Calculated properties

With HSE, we obtain for Si on Zn's site with added H near the interface of amorphous Al2O3 on amorphous InGaZn4O7 (2.6 Å into the amorphous InGaZn4O7 from interface 1) (remark: one site in one model; includes a wider rearrangement of the stack; not checked against measurements) a binding energy (positive if bound) relative to interstitial H 6.9 Å into the amorphous InGaZn4O7, Fermi level at the VBM of amorphous InGaZn4O7 of -0.71 eV and an Eb(H) referenced to H interstitial 6.9 Å inside a-InGaZn4O7, bound > 0, EF = midgap of a-InGaZn4O7 of -0.71 eV.

With r²SCAN, we obtain for carbon-doped GaAs (F-43m) with a dopant concentration of 6.9×10²⁰ atoms/cm³ (3.12% of the arsenic replaced) (periodic array of neutral dopants, at the undoped r2SCAN lattice, no spin-orbit coupling) (remark: the same calculation in HSE06 missed its lab check) an absorption-edge blueshift of 0.242 eV, a hole optical mass of 0.420 mₑ and a bare plasma energy of 1.50 eV.

Calculations on a 2-atom Ru cluster on TiN(111), with a full layer of O in the places of the next N, and H on one O in three (lowest form found, unreacted with the surface) with GGA-PBEsol (remark: the same calculation in r2SCAN+rVV10 missed its lab check; rests on an intact structure that is metastable against reacting with the surface; an idealized termination) yield a −E_form per atom of the adsorbed cluster, relative to isolated adatoms (positive = stable) of 0.48 eV, a detachment energy of one atom to an isolated adatom of 0.97 eV, an energy per atom above the bulk-metal reference of 4.50 eV and an Eb = (E_slab + n E_atom − E_cluster/slab)/n of 3.27 eV.

With HSE06-D3(BJ)//r²SCAN+rVV10, we obtain for the reaction [C6H5N]H* + Hf(NMe2)4 → [C6H5N]Hf(NMe2)3* + HNMe2 (Hf(NMe2)4 = tetrakis(dimethylamido)hafnium) at a full inhibitor layer of aniline (bound by aniline + OH* → C6H6N* + H2O; 4.2 per nm²), less one molecule per cell, on amorphous HfO2 with 6.7×10¹⁴ OH/cm² (1.19 nm² cell) (remark: not checked against measurements; one patch of a glass that a learned potential made) a TS energy relative to separated reactants of 0.45 eV, an activation energy Ea referenced to the adsorbed state of 1.46 eV, a reaction energy from the separated reactants to the adsorbed products of 0.04 eV and a ΔE_rxn (separated reactants → separated products) of -0.16 eV.

Calculations on MoBr4(a) → MoBr3(a) + Br(a) on the Mo(110) facet with optB88-vdW//rev-vdW-DF2 (remark: the same calculation in rev-vdW-DF2 missed its lab check; the path may rise further; it probably has a faster way to split; only an estimate, as no saddle converged; a reactant or product has no intact minimum; further bonds break past the saddle) yield an activation barrier relative to the adsorbed reactant of 0.00 eV and an ETS − E(gas-phase reactant) of -6.23 eV.

Calculations on aqueous-phase [CrCl(H2O)5]2+ (octahedral, quartet) with B3LYP-D4/C-PCM with 12 explicit outer waters yield a Cr–Cl bond length (avg.) of 2.332 Å, a ⟨r(Cr–OH2)⟩ of 2.011 Å, a H-bond count with outer waters (solute as donor) of 10 and a total number of HBs accepted from the outer solvating waters of 2.

Calculations on tetragonal MoSi2 (space group I4/mmm) (C11b structure, in uniaxial strain normal to (001), lateral lattice held) with r²SCAN (remark: past the first instability in r2SCAN) yield a d(Mo–Si) of the most stretched bond at tensile strain ε = 12% of 2.998 Å, a d(Mo–Si) of the most stretched bond at tensile strain ε = 15% of 3.109 Å, a d(Mo–Si) of the most stretched bond at tensile strain ε = 18% of 3.225 Å and a d(Mo–Si) of the most stretched bond at tensile strain ε = 21% of 3.348 Å.

Calculations on the step in which adsorbed NH2 and adsorbed O react to give adsorbed NH and adsorbed OH on Ru(0001) with RPBE//rev-vdW-DF2 yield an activation energy relative to the separately adsorbed reactants of 1.40 eV.

Calculations on the anatase polymorph of TiO2 with 1 O-site vacancy and substitution of 2 Ti by Dy per 8 formula units (lowest arrangement found, stress-free, space group P1, the ideal anatase cell's axes a ≤ b, single domain at 0 K and fixed strain) with DFT-LDA (remark: the same calculation in r2SCAN+rVV10 missed its lab check; the anatase cell is probably only metastable; the anatase cell is partly reconstructed) yield a minimum eigenvalue of the total (electronic + ionic) dielectric tensor of 14.9, an intermediate principal value of the static permittivity tensor of 20.8 and a maximum principal static relative permittivity of 24.2.

Calculations on polar Pca2₁ Hf0.5Zr0.5O2 containing Mg on 3.12% of cation sites together with compensating O-site vacancies on 1.56% of O sites ((001) film at 0% biaxial strain, one quasi-random Zr16Hf15MgO63 cell, uniform polarization reversal with oxygen crossing the cation planes, through Pbcm) with r²SCAN (remark: not checked against measurements) yield a ferroelectric switching barrier of 157.2 meV per formula unit, an E_reversed − E_initial (dopants fixed in place) of 0.6 meV per formula unit and a half of the polarisation reversal 2P_s along the c-axis of 67.5 μC/cm2.

With ωB97M-V//ωB97X-D3(BJ), we obtain for gaseous Ir(CO)(py) (name: carbonyl(pyridine)iridium) (remark: not checked against measurements; a ground state's spin is unsure; spin-contaminated) an AEA of 0.79 eV.

Calculations on a nearest-neighbor O(i)–Si(In) pair in bixbyite In2O3 (space group Ia-3) (in its lowest form at each charge) with HSE (remark: not checked against measurements) yield a variation in defect formation energy with Fermi level at the top of the valence band, charge state +1, isotropic volume change of -1.5% of -63 meV, a variation in defect formation energy with Fermi level at the top of the valence band, charge state +1, isotropic volume change of +1.5% of 52 meV, a strain-induced change in formation energy of the defect in charge state +1 with the Fermi level at the valence band maximum, most favourable orientation, (001) biaxial strain of -2% of -136 meV, a strain-induced change in formation energy of the defect in charge state +1 with the Fermi level at the valence band maximum, most favourable orientation, (001) biaxial strain of +2% of 43 meV, a ΔE_form (-1% strain, uniaxial stress ∥ [110], q = +1, EF at VBM, most stable orientation) of -57 meV and a ΔE_form (+1% strain, uniaxial stress ∥ [110], q = +1, EF at VBM, most stable orientation) of -40 meV.

With r²SCAN, we obtain for a Zn atom (bonded to 4 O; 3.05 Å from the defect) at an O vacancy holding one H (charge +1; as H on metal; the missing O was bonded to 3 In and 1 Zn; nearest metals In at 2.1 Å, In at 2.3 Å, In at 2.4 Å, Zn at 2.4 Å and Zn at 3.0 Å) in amorphous InGaZnO4 (remark: not checked against measurements; a learned potential made the glass; without the cell's charged background, about 0.2 eV higher per unit of positive charge; with the core hole its sign may differ) an initial-state chemical shift of the Zn 1s binding energy from its mean in the defect-free film of 0.29 eV and an initial-state chemical shift of the Zn 1s XPS binding energy from the same atom's defect-free value of 0.14 eV.

Calculations on solid Ir(C12H21Si)(C2H4)2 (C12H21Si has SMILES Cc1c(C)c([Si](C)(C)C)[c-](C)c1C) (molecular crystal, space group P-1, 2 formula units per primitive cell, hypothetical packing copied from the Rh analogue) with rev-vdW-DF2 yield a calculated density of 1.779 g cm⁻³.

Calculations on the GeCl2⁺ + OH⁻ channel in the electron-impact ion-pair dissociation of gas-phase GeCl2(OH) with ωB97M-V//ωB97X-D3(BJ) (remark: not checked against measurements) yield a 0 K thermochemical threshold energy of 10.56 eV.

With HSE, we obtain for Sb on Si's site next to Se on Si's site in diamond cubic Si (space group Fd-3m) (net spin 0 μB at charge +1 and 1 μB at charge 0) (remark: it has rearranged away from the named sites; from an extrapolated curve; such barriers missed their lab check, and real ones can be far lower) an Eb,n (classical, CC diagram, q = +1 before capture) of 0.03 eV.

Calculations on a substrate-free SnO2 film (tetragonal rutile, P42/mnm) with (001) orientation and 16 layers of cations (bare) with r²SCAN+rVV10 (remark: not checked against measurements) yield an effective coordination number in cation layer 7 from the surface, averaged over both faces of 6.0 and an effective coordination number in cation layer 8 from the surface, averaged over both faces of 6.0.

With ωB97X-D3(BJ), we obtain for gaseous Fe(O2CH)2⁺ (sextet, cation of: bis(formato)iron) a distance from central Fe to ligand O of 1.944 Å, a smallest angle subtended at iron by two bonded oxygen atoms of 68 ° and a largest O–Fe–O bond angle of 134 °.

With r²SCAN+rVV10, we obtain for the β-Si3N4(0001) surface bearing 6.0 NH2 and 6.0 NH per nm², with adsorbed TiBr4 (coverage 0.67 per nm², intact) (remark: not checked against measurements) an E_ads (negative for stable adsorption) of -0.88 eV.

Calculations on an O atom (neighbours Ga at 1.82 Å (which has 4 O), Zn at 2.01 Å (4 O), In at 2.08 Å (4 O); 2.77 Å from the defect) at an O vacancy (charge +2; the missing O was bonded to 1 Ga and 3 Zn; nearest metals Ga at 2.1 Å, Zn at 2.2 Å, Zn at 2.3 Å, Zn at 2.7 Å and Zn at 3.2 Å) in amorphous InGaZnO_x (In/Ga/Zn molar ratio 2/1/2) with r²SCAN (remark: such values missed their lab check; a learned potential made the glass; includes a lasting rearrangement of the glass) yield a nuclear quadrupole coupling constant C_Q of ¹⁷O of 5.23 MHz and an EFG asymmetry parameter η of 0.81.

Calculations on Ta in place of Hf paired with N in place of O at the 180° domain wall on (010) in polar orthorhombic (Pca21) Hf0.5Zr0.5O2 (with the tetragonal pattern reversed and the polar layers in register, which is locally Pbca, cations ordered in planes that alternate along c, charge 0, defect at (0, 0, 0) and (0.25, -0.25, 0.25) of the non-polar parent's cell, 3-fold O site, one defect per 53 Å² of wall, wall moving with oxygen crossing the cation plane) with HSE06 on r²SCAN+rVV10 geometries (remark: not checked against measurements) yield an Eb (wall step through the defect, easier direction) of 0.874 eV, an energy barrier for the domain wall to step through the defect in the harder direction of 0.987 eV, an overall DW propagation barrier across the defect site (easier direction) of 0.939 eV, a largest overall uphill energy for the domain wall to get past the defect, harder of the two directions of 0.987 eV and a pristine-wall migration barrier for the same area of wall of 0.849 eV.

With TASK on r²SCAN geometries, we obtain for SiC (polytype 3C, space group F-43m, dopant N, Si-site dopant occupancy 6.25%, concentration 3.0×10²¹ cm⁻³) (periodic array of neutral dopants, at the undoped r2SCAN lattice, site symmetry 3m, no spin-orbit coupling) (remark: not checked against measurements; one dopant per cell can't show mixed charge states) a number of free carriers per dopant atom in the host bands of 0.00.

Calculations on the gas-phase dissociative ionization e⁻ + HfCl2(NH3) → HfCl2 + NH3⁺ + 2 e⁻ with PBE0-D3(BJ)//ωB97X-D3(BJ) (remark: not checked against measurements) yield a 0 K thermochemical threshold energy of 10.90 eV.

Calculations on a Ga atom (bonded to 4 O; 2.23 Å from the defect) at an O vacancy (charge +2; the missing O was bonded to 1 In and 2 Ga; nearest metals Ga at 2.1 Å, In at 2.1 Å, Ga at 2.2 Å, Ga at 2.6 Å and Ga at 3.4 Å) in a-In-Ga-O (cation ratio In:Ga = 1:2) with HSE06 on r²SCAN geometries (remark: such values missed their lab check; a learned potential made the glass; includes a lasting rearrangement of the glass) yield a gallium-71 quadrupolar coupling C_Q of 27.4 MHz.

With rev-vdW-DF2, we obtain for atomic O adsorbed on Si-terminated ZrSi2(021) (axes c < a < b) a minimum bond length from adsorbed-species oxygen to surface silicon of 1.71 Å and a minimum bond length from adsorbed-species oxygen to surface zirconium of 2.24 Å.

With r²SCAN+rVV10, we obtain for CoCp(CO)2 adsorbed on a free monolayer of MoS2 (coverage 0.72 per nm², intact) a sum of the net atomic Bader charges over the adsorbate of 0.01 e and a ΔE_vac on adsorption of -0.42 eV.

Calculations on CH3C(CH)OH(a) → CH3C(C)OH(a) + H(a) on the Ir(111) facet with rev-vdW-DF2 (remark: this method missed its lab check) yield an activation barrier relative to the adsorbed reactant of 0.10 eV.

With RPBE//r²SCAN+rVV10, we obtain for the reaction Cl(g) → Cl(surface) on Al(110) slab, initially bare, with Cl surface coverage of 6.7 atoms per square nanometre (0.90 nm² cell) (remark: r2SCAN+rVV10 missed its lab check) an average reaction energy from zero to this coverage of -3.30 eV.

Calculations on the gas-phase oxidative addition Ru(acac)2(CO) + NH3 → RuH(acac)2(NH2)(CO) (acac: acetylacetonate) with ωB97M-V//ωB97X-D3(BJ) (remark: this method missed its lab check on transition metals' reaction enthalpies; a species has a lower, rearranged form; the path may end in a higher isomer of the product) yield a ΔHr(T = 298 K) of 135.5 kJ/mol, a Gibbs free energy of reaction at 100 °C and 1 bar of 196.2 kJ/mol, a Gibbs free energy of reaction at 200 °C and 1 bar of 212.5 kJ/mol, a Gibbs free energy of reaction at 300 °C and 1 bar of 228.6 kJ/mol and a Gibbs free energy of reaction at 400 °C and 1 bar of 244.6 kJ/mol.

With B3LYP-D4/C-PCM, we obtain for the second reaction intermediate of Si–N bond cleavage by H2O, assisted by H2SO4, in the SiF3-NHSiH3 cluster model of silicon nitride in water (3 further explicit waters, etchant at 1 mol/L, its parts already together, associative path; at this point: adduct) a silicon–nitrogen separation along the bond to the leaving group of 1.822 Å, a Si–O bond distance (new bond) of 1.804 Å and an angle subtended at the central atom by the added group and the leaving group of 92 °.

Calculations on one boron atom incorporated in MnP-type RhSi at the silicon lattice site 4.2 Å below the (011) surface terminated by silicon (axes b < a < c) with r²SCAN+rVV10 on rescaled rev-vdW-DF2 geometries (remark: the same calculation in rev-vdW-DF2 missed its lab check on pure metals) yield a ΔE_sub (B from BH3(g) − 3/2 H2(g), Si to Si(s)) of 0.94 eV.

With PBE0-D3(BJ)/SMD//B3LYP-D4, we obtain for aqueous-phase H2O2 oxidation of the Ge-H bond in the Ge(GeH3)2F-H cluster model of Ge (3 further explicit waters, etchant at 1 mol/L, multistep oxidation) (remark: this method missed its lab check) a G_rel of the reactant complex (RC) at 25 °C, with the infinitely separated reactants set to zero of 24.9 kJ/mol, a ΔG(separated reactants → intermediate adduct) at 25 °C of 67.3 kJ/mol, a free energy of the second transition state (formation of the H-O bond with cleavage of the Ge-H and O-O bonds) with respect to the isolated reactants at 25 °C of 132.5 kJ/mol and a ΔG of the product complex vs. separated reactants (25 °C) of -359.4 kJ/mol.